Simulation summary

Formula & Symmetry & Theory & net magnetization [μ_B/atom] \\
\hline
MgOs2O6 & R3 & HSE06 & 0.00 \\